monoclinic HfO2 (P21/c), In on Hf's site next to a vacancy of O, charge -2, spin 1/2, on the O site with 3 Hf at a mean 2.08 Å, about C1 symmetry, nucleus: Hf with 7 O at 2.04 to 2.26 Å, 5.8 Å from the atom with the most spin
functional: PBEsol on HSE06 geometries
remark: hardly checked against measurements for such a metal; the orbital term is left out, and may be large; the isotropic part lacks core polarization
isotropic hyperfine coupling constant of ¹⁷⁷Hf: 9.39 MHz
¹⁷⁷Hf dipolar HFC A_dip (A∥ = A_iso + 2A_dip): -0.49 MHz